Computed values

According to r2SCAN on r2SCAN+rVV10 geometries, a surface Zr atom (bonded to 6 O, and to Cl of the adsorbate; 1.4 Å below the adsorbate-free surface's top heavy atom; one of 4 alike) beside the adsorbed product of the step HfCl3* → HfCl2* + Cl* (earlier: HfCl4 dissociates at its bond to Cl) on clean m-ZrO2(-111) (adsorption density 0.75 nm⁻²) (remark: the product may have lower forms) has a Q_Bader of Zr (ground state) of 2.61 e, a Bader atomic charge q(Zr) in the core-hole final state, hole charge counted of 2.65 e and a spread of initial-state Zr 3d5/2 binding-energy shifts over like sites (maximum minus minimum) of 0.22 eV.